{"formula": "Ga2SbP", "sg": "P-4m2", "xc": "r2SCAN", "remark": "doubtful: it includes the strain energy of another functional's geometry", "formation energy referenced to the F-43m phases of GaSb and GaP [meV per atom]": 79.91}